Calculated properties

- SrCaAuSi3 in Fmmm, No. 69, gold-site platinum, 1 in 4: r²SCAN density of states within about 0.4 eV of the Fermi level 0.247 states/eV per atom
- Sc2Pd3Sn2(11-20) surface in R3m, No. 160, 6.8 Å film: GGA-PBEsol work function 4.04 eV
- NbMoCoAl9 in P312, neutral Nb-on-Al antisite (site 1 of 4), 36-atom cell: vdW-DF-C09 (remark: doubtful) net spin moment of the cell 0.350 μB
- ordered Ga0.75Al0.25Sb in Pm, No. 6, aluminum-site indium, 1 in 4: evGW@r²SCAN calculated widest gap near the Fermi level 0.725 eV, calculated gap between filled and empty levels 0.725 eV
- ZrTa2NbN4 in P4mm, (110) surface, 4.4 Å film: r²SCAN+D3(BJ)-ATM+SOC density of states within about 0.2 eV of the Fermi level 0.500 states/eV per atom
- La3Pd2Sn4(010) surface in C2/m, No. 12, 7.0 Å film: r²SCAN surface energy 1.02 J/m2
- ordered Sr0.2Ca0.8S(110) surface in C2/m, No. 12, 11.4 Å film: HSE ionization energy 5.17 eV
- TaPt5, (110) surface slab, about 14 Å thick ({311} on the underlying cubic axes), with Ni for the outermost Pt: GGA-PBEsol work function 4.95 eV
- TlHfS2F in P2_1/m, No. 11, neutral vacant hafnium site, 30-atom cell, from the pure elements: HSE defect formation energy 9.75 eV
- Cd2SnSiP4 in I-4: r²SCAN+SOC mean electron mass 0.14 m_e
- Ti5Se4 in I4/m, No. 87, selenium-site nitrogen, 1 in 12: HSE density of states within about 0.4 eV of the Fermi level 0.501 states/eV per atom
- Pt7Cu in Fm-3m, No. 225, copper-site bismuth, 1 in 4: PET-OMat-S (machine-learned potential) substitution energy 0.48 eV